{"compound": "Ir2Ni2W", "space_group": "C2/m, monoclinic", "method": "DFT-r2SCAN", "mean Ni spin moment together with the spin it induces in its surroundings [μ_B]": 0.38}
{"compound": "Rh2RuCr", "space_group": "Pmm2, orthorhombic", "method": "DFT-r2SCAN", "mean Cr spin moment together with the spin it induces in its surroundings [μ_B]": 1.67}
{"compound": "Ba2CoSe2O6Cl2", "space_group": "Pnnm, orthorhombic", "method": "r²SCAN+U", "mean Co spin moment together with the spin it induces in its surroundings [μ_B]": 3}
{"compound": "MnKSb", "space_group": "P4/nmm, tetragonal", "method": "DFT-r2SCAN", "mean Mn spin moment together with the spin it induces in its surroundings [μ_B]": 4.71}
{"compound": "Ga2MnBa4S6F4", "space_group": "Cmce, orthorhombic", "method": "DFT-r2SCAN", "mean Mn spin moment together with the spin it induces in its surroundings [μ_B]": 5}
{"compound": "TaNiCu2O6", "space_group": "P1, triclinic", "method": "DFT-r2SCAN", "mean Ni spin moment together with the spin it induces in its surroundings [μ_B]": 1.88}
{"compound": "Ag2TcF7", "space_group": "C2/c", "method": "DFT-r2SCAN", "mean Tc spin moment together with the spin it induces in its surroundings [μ_B]": 2}
{"compound": "MnCdNa2Br6", "space_group": "R3, rhombohedral", "method": "r²SCAN+U+rVV10", "mean Mn spin moment together with the spin it induces in its surroundings [μ_B]": 5}
{"compound": "RhPdAgF6", "space_group": "P4_2nm, tetragonal", "method": "DFT-r2SCAN", "mean Pd spin moment together with the spin it induces in its surroundings [μ_B]": 2}
{"compound": "RuCa4O6", "space_group": "R-3c, rhombohedral", "method": "DFT-r2SCAN", "mean Ru spin moment together with the spin it induces in its surroundings [μ_B]": 2}
{"compound": "FeHfTaO6", "space_group": "P42nm", "method": "r²SCAN+U", "mean Fe spin moment together with the spin it induces in its surroundings [μ_B]": 5}
{"compound": "NiMgFrF6", "space_group": "Imma, orthorhombic", "method": "r²SCAN+U", "mean Ni spin moment together with the spin it induces in its surroundings [μ_B]": 1}